Simulation summary

monoclinic ZrO2 (P21/c), Hf on Zr's site next to a vacancy of O, charge +2, on the O site with 3 Zr at 2.05 to 2.16 Å, atom: O with 3 Zr at 2.10 to 2.42 Å and 1 Hf at 2.13 Å, 2.1 Å from the defect
functional: HSE06 ΔSCF on r2SCAN geometries
remark: such values missed their lab check
O 1s XPS chemical shift vs. the equivalent site in the defect-free crystal: 0.83 eV
O 1s BE shift referenced to the mean over O sites in the pristine host: 1.08 eV

rutile titanium dioxide (P4<sub>2</sub>/mnm), point defect Mn<sub>Ti</sub>, total spin moment of 4 μB in the +1 charge state and 3 μB in the 0 charge state
functional: hybrid DFT (HSE06)
remark: the same atoms are lower as another defect; depends on the cell's size
ΔQ (+1/0): 3.65 amu^½ Å
largest atomic displacement between the +1 and 0 charge states: 0.25 Å

clean α-Al<sub>2</sub>O<sub>3</sub>(1-102) surface, C atom (bonded to 3 H and C; one of 2 alike) of intact adsorbed acetylacetone (enol), surface coverage 0.82 nm⁻²
functional: r2SCAN on r2SCAN+rVV10 geometries
remark: at best metastable, as a reacted form is lower
initial-state Bader charge of C (no core hole): 0.01 e
QTAIM charge of C in the presence of the core hole, including the hole's charge: -1.15 e
adsorbate's uptake of Bader electrons in response to core ionisation (overstates the charge transfer): 0.13
spread of the C 1s initial-state shifts across like atoms (highest minus lowest): 0.10 eV

Ge–O bond-breaking reaction Ge(OH)<sub>3</sub>-OSiH<sub>3</sub> + F⁻ in water (SiGe oxide cluster model), extra explicit waters: 6, etchant: 1 M, mechanism: associative
functional: ωB97M-V/SMD//B3LYP-D4
remark: this method missed its lab check
reactant complex (RC) electronic energy relative to infinitely separated reactants: -68.1 kJ/mol
electronic energy ΔE of the first TS (formation of the germanium-fluorine bond) with the isolated reactants as zero: -45.3 kJ/mol
electronic energy of INT (adduct) relative to infinitely separated reactants: -79.3 kJ/mol
ΔE(TS2, Ge–O cleavage) relative to separated reactants: -24.4 kJ/mol
ΔE<sub>elec</sub> of the product complex vs. separated reactants: -58.2 kJ/mol

(2×2) phase of fcc-site O on Ir(111) at 1/4 ML coverage, N atom (bonded to 2 C and Zr; N-C 1.45 Å, N-Zr 2.11 Å) of intact adsorbed ZrCp(NMe2)3, surface coverage 0.98 nm⁻²
functional: r2SCAN ΔSCF on r2SCAN+rVV10 geometries
remark: not checked against measurements; the hole is probably overscreened in this small cell; a charge-transfer final state, so the main line may lie higher
core-level N 1s binding-energy shift (relative to N bonded to 2 C and Zr in gaseous ZrCp(NMe2)3, a mean over 3 such atoms, after adding the adsorbate-free surface's work function): 0.15 eV
final-state (screening) part of the N 1s shift (relative to N bonded to 2 C and Zr in gaseous ZrCp(NMe2)3, a mean over 3 such atoms, after adding the adsorbate-free surface's work function): -1.41 eV

BN (F-43m), Be on B's site next to C on N's site, charge -1, spin 1/2, about C3v symmetry
functional: hybrid DFT (HSE06)
N↑ − N↓ summed over all B atoms: 0.04 electrons
N↑ − N↓ summed over all Be atoms: 0.15 electrons
N↑ − N↓ summed over all C atoms: 0.56 electrons
N↑ − N↓ summed over all N atoms: 0.25 electrons

amorphous Al3O3N, reaction Al-O + NH3 → Al-NH2 + H-O of one molecule with one Al-O bond, at the bond with the lowest transition state found
functional: PBE0-D3(BJ) on r2SCAN+rVV10 geometries
remark: barely checked against measurements; a learned potential made the glass; probably about 0.2 eV too low, to judge by coupled cluster on molecules; the search is unsure in glasses with a metal; the attacked bond doesn't fully break; a higher saddle may lie on the way; includes the molecule's move from another atom, where it may react more easily
activation energy relative to the molecule's lowest-energy state next to the bond: 0.55 eV

unmodified nickel (111), ordered monolayer of the phosphonic acid C7H9O3P (R-PO(OH)2 → RPO3H* + ½ H2, R = benzyl), 4.81 molecules per square nanometre, with 2 in the computational cell
functional: r2SCAN+rVV10 on rev-vdW-DF2 geometries
remark: not checked against measurements
ΔE<sub>rxn</sub> per molecule (vs uncoated surface + gas, negative if favourable): -2.17 eV
surface work function prior to functionalisation: 5.02 eV

H-covered Si(001)-2×1, reaction SiCl4(g) + H* → SiCl3* + HCl(g) (exchange with a surface group; the two bonds swap partners) at a surface Si atom, 2.36 nm² cell
functional: transition-state theory on ωB97M-V//r2SCAN+rVV10 with a CCSD(T) cluster correction
remark: not checked against measurements; another reaction may be faster
base-10 logarithm of the rate constant (s⁻¹) at 800 °C, with the adsorbed state as the initial state: 2.7
base-10 logarithm of the rate constant (s⁻¹) at 1000 °C, with the adsorbed state as the initial state: 4.3

cubic copper (Cu) (Fm-3m), Co-F pair (Co on Cu's site and F on Cu's site), 108 atoms in the defect-free supercell
functional: DFT (r2SCAN)
remark: not checked against measurements; a lower filling of the d orbitals may be missing; only an order of magnitude, with no vibrational entropy
base-10 logarithm of the mass-action constant for pair formation at 100 °C (dilute solution, concentrations per host atom): 1.2
base-10 logarithm of the mass-action constant for pair formation at 400 °C (dilute solution, concentrations per host atom): 0.9

cubic ordered In<sub>0.25</sub>Al<sub>0.75</sub>As (P-43m), point defect F<sub>As</sub>, ordered phase of the alloy
functional: DFT (r2SCAN)
unpaired-electron count n<sub>unp</sub> at a net charge of +2: 0.0
unpaired-electron count n<sub>unp</sub> at a net charge of 0: 0.0
unpaired-electron count n<sub>unp</sub> at a net charge of -1: 1
unpaired-electron count n<sub>unp</sub> at a net charge of -2: 0.0
on-site magnetic moment of F in the -1 charge state, integrated over the PAW sphere: 0.02 μ_B

pre-reaction complex of the gas-phase protonolysis MoO<sub>2</sub>F<sub>2</sub> + HN(CH<sub>3</sub>)<sub>2</sub> → MoO<sub>2</sub>(N(CH<sub>3</sub>)<sub>2</sub>)F + HF, in the singlet electronic state
functional: ωB97X-D3(BJ)
r(Mo–F) of the scissile bond: 1.90 Å
MBO(Mo–F) for the bond broken during the reaction: 0.72
r(H–N) of the scissile bond: 1.02 Å
MBO(H–N) for the bond broken during the reaction: 0.95
d(Mo–N) for the bond formed by the reaction: 2.27 Å
Mayer bond order for the molybdenum–nitrogen bond established in the course of the reaction: 0.47

amorphous In-Zn oxide (In:Zn = 1:3), O atom (bonded to 1 In and 2 Zn at 1.92 to 2.05 Å), defect-free, quenched sample 7
functional: HSE06 on r2SCAN geometries
remark: such values missed their lab check; a learned potential made the glass
C_Q (e²qQ/h) of ¹⁷O: 3.72 MHz

zinc-blende InP (F-43m), Be on In's site next to Mg on In's site, charge 0, Cs symmetry, local vibrational mode: the 7th highest of 11 found about its light atoms, in a phonon gap
functional: DFT (r2SCAN)
remark: the defect has a further local mode, which wasn't calculated; further local modes may be missing
proportion of the vibrational mode's kinetic energy localised on the beryllium of the defect: 0.32
kinetic energy distribution (KED) fraction for one phosphorus atom 2.24 Å from the defect's beryllium: 0.24
kinetic energy distribution (KED) fraction for one phosphorus atom 2.21 Å from the defect's beryllium: 0.22
mode KE fraction on one P at 2.19 Å from defect Be (higher of 2 values): 0.04
mode KE fraction on one P at 2.19 Å from defect Be (lower of 2 values): 0.04
displacement angle θ relative to ⟨110⟩ (defect Be): 0 °

m-HfO<sub>2</sub>(-111) surface without adsorbates, band of the umbrella of CH3 bonded to Si (2 modes per cell) at the reacting site after the step SiMe2(NMe2)2 → SiMe2(NMe2)* + NMe2*, cell area 1.3 nm²
functional: DFT (PBEsol)
remark: such values missed their lab check in r2SCAN+rVV10; the product may have lower forms
intensity-weighted mean harmonic frequency: 1221 cm^-1

amorphous In-Ga oxide (In:Ga = 1:2), O atom (neighbours Ga at 1.86 Å (which has 4 O), Ga at 1.87 Å (3 O), In at 2.27 Å (6 O); 2.2 Å from the defect) at an O vacancy (charge 0; the missing O was bonded to 1 In and 2 Ga; nearest metals Ga at 1.2 Å, In at 2.2 Å, Ga at 2.6 Å, Ga at 2.8 Å and Ga at 3.5 Å)
functional: HSE06 on r2SCAN geometries
remark: such values missed their lab check; a learned potential made the glass
C_Q (e²qQ/h) of ¹⁷O: 6.14 MHz
electric field gradient asymmetry parameter: 0.35

germanium (Ge) (Fd-3m), ordered alloy with O on 1 of 16 Ge sites, Ge<sub>15</sub>O, Imm2, net charge 0, shear plane (111), shear direction [11-2], other σ<sub>ij</sub> = 0
functional: DFT (r2SCAN)
remark: the cell distorts with no load, and only one orientation of that was followed
strain normal to the shear plane at 21% shear strain: 0.4 %
strain normal to the shear plane at 24.5% shear strain: 0.5 %
strain normal to the shear plane at 28% shear strain: 0.3 %
strain normal to the shear plane at 31.5% shear strain: 0.0 %

wurtzite GaN (P63mc), Cd on Ga's site next to Ge on Ga's site, charge 0, atom: N with 1 Ge at 1.83 Å, 2 Ga at 1.93 to 1.94 Å and 1 Cd at 2.22 Å, 1.8 Å from the defect
functional: PBEsol ΔSCF on r2SCAN geometries
remark: such values missed their lab check
N 1s core-electron binding energy shift (ΔCEBE) relative to the pristine lattice: 0.00 eV

short-circuited metal-insulator-metal stack (metal: Mo(110), insulator: wurtzite Al<sub>0.67</sub>Sc<sub>0.33</sub>N(0001)), 8 cation planes thick, ordered alloy with zigzag chains of the rarer cation, bcc Mo strained to fit the film, abrupt single-domain model, with W in place of the metal of the electrode's first plane at its top interface
functional: RPBE on r2SCAN+rVV10 geometries
remark: not checked against measurements
shift in the average of the top and bottom electron barriers on switching the polarization from down to up: 0.07 eV
energy per unit area for upward polarization relative to downward: -0.25 J/m²

TaN(100) (cubic, clean, distorted), N atom (bonded to 2 N, and to Ta of the surface) of intact adsorbed benzotriazole, surface coverage 0.65 nm⁻²
functional: RPBE ΔSCF on r2SCAN+rVV10 geometries
remark: its lab check passed, but had no case like this; the thin slab distorts; the surface is metastable, as it has a lower form; the slab is probably too thin, so it may be 0.4 eV off
E<sub>B</sub>(N 1s) (E<sub>F</sub> = 0, calibrated to one experimental line): 399.16 eV
N 1s core-level shift with respect to the substrate line: 0.71 eV

rutile SnO2 (P42/mnm), N migration by the interstitial mechanism, path: the lowest for long-range travel along one line, charge +3
functional: hybrid DFT (HSE06)
remark: not checked against measurements
lowest principal component of the activation elastic dipole tensor, transition state minus the orientation average of the ground state (positive if the crystal expands): -9.7 eV
middle principal value of the elastic dipole difference between the transition state and the orientational average of the ground state, positive for expansion: -4.9 eV
largest principal value of the saddle-point elastic dipole tensor relative to the orientationally averaged ground-state dipole tensor (positive for lattice expansion): 2.8 eV

CH<sub>3</sub>NCH* fragmentation step giving CH<sub>3</sub>N* + CH* on a CoSi<sub>2</sub>(110) slab with an Co/Si mixed termination
functional: r2SCAN+rVV10//rev-vdW-DF2
remark: not checked against measurements
reaction energy for separately adsorbed reactants and products: -0.70 eV

GeS<sub>2</sub> with an amorphous structure, reaction S-S + H2O → S-OH + H-S of one molecule with one S-S bond, selected S–S bond, r = 2.06 Å, low TS energy, attacked S bound to 1 S and 1 Ge, leaving S bound to 1 S and 1 Ge at 106° to the bond
functional: r2SCAN+rVV10
remark: this method missed its lab check on reaction energies; a learned potential made the glass
reaction energy ΔE referenced to the isolated molecule and the bare glass, negative if favorable: 0.77 eV

amorphous gallium-zinc oxide (1:1 Ga:Zn), Ga atom (neighbours O at 1.84, 1.89 and 1.89 Å; H at 1.60 Å; nearest metal Zn at 2.84 Å; 1.6 Å from the defect) at an O vacancy holding one H (charge 0; as H on metal; the missing O was bonded to 2 Ga and 2 Zn; nearest metals Ga at 1.7 Å, Ga at 1.9 Å, Zn at 2.2 Å, Zn at 2.4 Å and Zn at 3.5 Å)
functional: DFT (r2SCAN)
remark: a learned potential made the glass; this form is never the stable one in HSE06
integrated s spin density within the atom's PAW sphere: 0.015 electrons
p-projected spin density integrated over the atomic PAW sphere: 0.020 electrons
net spin of d character in the atom's projector augmented-wave sphere: 0.003 electrons

amorphous InGaZn<sub>4</sub>O<sub>7</sub> with an amorphous Al<sub>2</sub>O<sub>3</sub> overlayer, Zn atom (bonded to 3 O at 1.91 to 1.97 Å and 1 F at 2.07 Å; bonded to the added F; 1.5 Å into the amorphous InGaZn4O7 from the interface) at an O vacancy with added F (charge +1; 0.3 Å into the amorphous Al2O3 from the interface) in a stack
functional: r2SCAN ΔSCF on HSE06 geometries
remark: atoms' shifts narrowly missed their lab check; one small model of the interface
ΔE<sub>B</sub>(Zn 2p) referenced to the average line position inside the a-InGaZn<sub>4</sub>O<sub>7</sub> layer without the defect: 0.75 eV

tetragonal SrTiO3 (I4/mcm), Co on Ti's site, charge 0, spin 1/2, about C1 symmetry, nucleus: O with 1 Co at 1.91 Å, 1 Ti at 1.98 Å and 4 Sr at 2.66 to 2.77 Å, 1.91 Å from the atom with the most spin
functional: DD-PBE0 on HSE06 geometries
remark: some of the distortion may be the host's own
¹⁷O hyperfine coupling (A<sub>xx</sub> + A<sub>yy</sub> + A<sub>zz</sub>)/3: 0.29 MHz
A<sub>dip</sub>(¹⁷O) (A∥ = A<sub>iso</sub> + 2A_dip): 5.06 MHz
¹⁷O quadrupole coupling constant: -6.34 MHz
N↑ − N↓ in the atom's Voronoi cell: -0.037 electrons

amorphous indium gallium zinc oxide with an atomic ratio of In:Ga:Zn = 2:3:1, O atom (bonded to 2 In, 1 Ga and 1 Zn at 1.89 to 2.43 Å), sample 8, generated by quenching, no defect introduced
functional: DFT (r2SCAN)
remark: such values missed their lab check; a learned potential made the glass
C_Q (e²qQ/h) of ¹⁷O: -1.65 MHz
electric field gradient asymmetry parameter: 0.57

In<sub>2</sub>SSe<sub>2</sub> monolayer, α-In<sub>2</sub>Se<sub>3</sub> structure, sulfur-indium-selenium-indium-selenium from the bottom, optimized from a polar initial structure, lower metal tetrahedrally and upper metal octahedrally coordinated
functional: HSE06 on r2SCAN+rVV10 geometries
remark: not checked against measurements; another form is lower than the polar one
valence band edge relative to the vacuum level above the top surface (at 0.26 of the distance from Γ to M): -6.867 eV
E<sub>CBM</sub> at Γ w.r.t. the vacuum above the top surface: -5.604 eV

amorphous In-Ga-Zn oxide (In:Ga:Zn = 3:2:1), Ga atom (bonded to 4 O; 3.39 Å from the defect) at an O vacancy holding one H (charge +1; as H on metal; the missing O was bonded to 1 Ga and 3 Zn; nearest metals Ga at 1.8 Å, Zn at 2.1 Å, Zn at 2.4 Å, Zn at 2.5 Å and In at 3.2 Å)
functional: DFT (r2SCAN)
remark: such values missed their lab check; a learned potential made the glass
gallium-71 quadrupolar coupling C_Q: 21.6 MHz
electric field gradient asymmetry parameter: 0.47

orthorhombic dimolybdenum carbide (Mo<sub>2</sub>C) (Pbcn), ζ-Fe<sub>2</sub>N type, a < c < b, shear system (010)[100] with the other five stress components relaxed
functional: DFT (r2SCAN)
remark: past the first instability in r2SCAN
change in volume when sheared to 17.5% strain: 1.6 %
change in volume when sheared to 21% strain: 2.3 %
change in volume when sheared to 24.5% strain: 3.4 %
change in volume when sheared to 28% strain: 4.8 %

hydroxylated α-cristobalite SiO<sub>2</sub>(101) (single silanols, 4.9 OH/nm²), band of the Si-O stretch of OH bonded to Si and Sn (one mode per cell) at the reacting site before the step Sn-O-H* + HfCl4 → Sn-O-HfCl3* + HCl (earlier: SnCl4 binds at O-H and loses Cl as HCl, then H2O replaces the grafted group's Cl with OH, releasing HCl (three times)), cell area 1.6 nm²
functional: rev-vdW-DF2
remark: not checked against measurements
IR intensity per cell with the field normal to the surface: 40 km/mol

amorphous indium-zinc oxide (1:1 In:Zn), In atom (bonded to 4 O; 3.68 Å from the defect) at an O vacancy (charge +2; the missing O was bonded to 3 In and 1 Zn; nearest metals Zn at 1.8 Å, In at 2.5 Å, In at 2.7 Å, In at 2.7 Å and Zn at 3.0 Å)
functional: DFT (r2SCAN)
remark: not checked against measurements; a learned potential made the glass; includes a lasting rearrangement of the glass; without the cell's charged background, about 0.2 eV higher per unit of positive charge; with the core hole its sign may differ
In 1s binding energy shift in the initial-state approximation, relative to the In mean in the pristine film: -0.20 eV
defect-induced initial-state shift in the In 1s binding energy of the same atom: -0.20 eV